Compound & System & Functional & Remark & Result \\
\hline
In-Ga-Zn oxide (amorphous, 1:3:6 metal atomic ratio) & O atom (neighbours Ga at 1.92 Å (which has 4 O), Zn at 1.96 Å (4 O), In at 2.09 Å (5 O); 1.95 Å from the defect) at an O vacancy (charge +1; the missing O was bonded to 1 In, 2 Ga and 1 Zn; nearest metals Ga at 1.7 Å, Zn at 1.9 Å, In at 2.5 Å, Ga at 2.7 Å and Ga at 3.0 Å) & r²SCAN & not checked against measurements; a learned potential made the glass; it may ionize in a larger cell; this form is never the stable one in HSE06 & isotropic ¹⁷O hyperfine coupling -100 MHz; principal ¹⁷O hyperfine value (smallest in size) -93.0 MHz; principal ¹⁷O hyperfine value (middle in size) -94.0 MHz; principal ¹⁷O hyperfine value (largest in size) -114 MHz \\
a-Al2O3 with OH coverage of 7.2 nm⁻² & I atom (bonded to Si) of intact adsorbed SiI4, surface concentration Γ = 0.90 nm⁻² & PBEsol ΔSCF on r2SCAN+rVV10 geometries & not checked against measurements; one small patch, and a learned potential made the glass; the surface is metastable, as it has a lower form; at best metastable, as a reacted form is lower & core-level I 3d5/2 binding-energy shift (relative to I bonded to Si in gaseous SiI4) -2.99 eV \\
m-HfO2 & Al_Hf-V_O, charge 0, spin 1/2, on the O site with 3 Hf at a mean 2.08 Å, about C1 symmetry, nucleus: Hf with 6 O at 2.03 to 2.25 Å, 3.41 Å from the atom with the most spin & DD-PBE0 on HSE06 geometries & - & net spin on the atom (in its Voronoi cell) 0.234 electrons \\
H_i at the Si3N4/Al0.25Ga0.75N interface for both polarities of Al0.25Ga0.75N & 1.7 Å into the amorphous Si3N4 from interface 1, the metal face, (0001), of Al0.25Ga0.75N against Si3N4, bonded to 1 N at charge +1, bonded to 1 Ga at charge -1 & HISS & one site in one model; a metastable level in HSE06; the defect moves or rebonds away from this site; the H stays a proton, with its electrons on the stack's own atoms; the same calculation in HSE06 missed its lab check & transition level above valence band of Al0.25Ga0.75N (+1/0) 3.93 eV \\
surface-methylated a-SiO2 mimicking SiOCH (per nm²: 2.8 Si-CH3, 1.4 OH) with O-MoOF3* grafted by reaction of MoOF4 at O-H* (byproduct HF) & reaction MoOF3* + H2 → MoHOF2* + HF, 1.45 nm² slab cell, gas phase at 10 Pa & transition-state theory on ωB97M-V//r2SCAN+rVV10 & not checked against measurements; one patch of a glass that a learned potential made; the reference surface relaxed to a lower form; the slab may have a lower form & Arrhenius activation energy of the reaction from the adsorbed state (250 °C) 1.60 eV; log10 of the rate constant of the reaction from the adsorbed state in s⁻¹ (250 °C) -4.2; log10 of the reverse rate constant in s⁻¹ (250 °C) 3.0; Arrhenius activation energy of desorption of the gaseous product (250 °C) 0.54 eV; log10 of the rate constant of desorption of the gaseous product in s⁻¹ (250 °C) 10.5; log10 of the reaction probability per collision (250 °C) -17.8 \\
NbOF⁺ formation from gas-phase NbO2F (e⁻ + NbO2F → NbOF⁺ + O + 2e⁻) & - & CCSD(T)//ωB97X-D3(BJ) & not checked against measurements; some of this molecule's thresholds have a large triples correction & thermochemical threshold energy at 0 K 14.89 eV \\
polar orthorhombic Hf0.5Zr0.5O2 (space group 29) with cation-site Y at 6.25% and compensating O vacancies on 1.56% of the O sublattice & (111) film with εxx = εyy = -3% in the film plane, one Hf15Zr15Y2O63 SQS supercell, all polar units switched together via the tetragonal phase & HSE06 on r2SCAN+rVV10 geometries & not checked against measurements & switching barrier 27.9 meV per formula unit \\
180° domain wall on (100) in ferroelectric orthorhombic Pca2_1 HfO2 with Ti substituted for Hf at the wall & tetragonal mode preserved across the wall, polar layers in registry, charge state 0, defect at (0, 0, 0) in the nonpolar parent cell, one defect per 51 Å² of wall & r2SCAN+rVV10 & - & shortest bond of Ti (at its best place at the wall) 1.86 Å; Bader charge of Ti (at its best place at the wall) 2.35 e; shortest bond of Ti (in its preferred domain) 1.85 Å; Bader charge of Ti (in its preferred domain) 2.36 e \\
a free-standing (011) film of 4 cation layers cut from polar orthorhombic (Pca21) Hf0.5Zr0.5O2 & polar axis c, Hf and Zr in alternate planes, with 3 H2O taken up on each face and 1 × (H⁺ taken off on the positive face and H⁺ added on the negative face) per 37 Å² cell & r2SCAN+rVV10 & not checked against measurements & mean bond length of H2O bound to 1 cation (at the polarization's negative face) 2.41 Å; mean Bader charge of H2O bound to 1 cation (at the polarization's negative face) 0.01 e \\
In-Ga-Zn oxide (amorphous, 4:1:1 metal atomic ratio) & O atom (bonded to 4 In at 2.15 to 2.21 Å), melt-quench model no. 4, without defects & LAK on r2SCAN geometries & such values missed their lab check; a learned potential made the glass & quadrupole coupling C_Q of ¹⁷O 2.07 MHz \\
gaseous Ni(CO)3(NCMe) & name: (acetonitrile)tricarbonylnickel & ωB97M-V//ωB97X-D3(BJ) & - & C 2p share of the extra electron's orbital in the fragmented anion 64 %; O 2p share of the extra electron's orbital in the fragmented anion 24 %; share of the extra electron's orbital in the fragmented anion that lies outside the free atoms' occupied shells 12 %; root-mean-square radius of the extra electron's orbital in the fragmented anion 2.3 Å \\
OH adsorbed on Al/Sc-terminated Al3Sc(111) & - & optB88-vdW//rev-vdW-DF2 & the same calculation in rev-vdW-DF2 missed its lab check & formation energy (against H2O(g) and H2(g)) -1.59 eV \\